Calculated properties

| compound | space group | functional | lattice thermal conductivity along the a axis at 300 K from the Boltzmann transport equation with r2SCAN [W/(m K)] | b-axis κ_l at T = 300 K obtained by solving the BTE with the r²SCAN functional [W/(m K)] | lattice contribution to the c-axis thermal conductivity at 300 K from Boltzmann transport theory at the r2SCAN level [W/(m K)] | MFP below which phonons contribute 50% of κ_lat at 300 K (r²SCAN, BTE) [nm] | isotopically pure average lattice thermal conductivity at 300 K (r2SCAN, BTE) [W/(m K)] | four-phonon scattering fraction for heat-carrying modes at 300 K from the Boltzmann transport equation with r2SCAN [%] |
|---|---|---|---|---|---|---|---|---|
| CaBe2As2 | P-3m1, no. 164 | r2SCAN | 31.12 | 31.12 | 15.76 | 51.3 | 26.38 | 12.4 |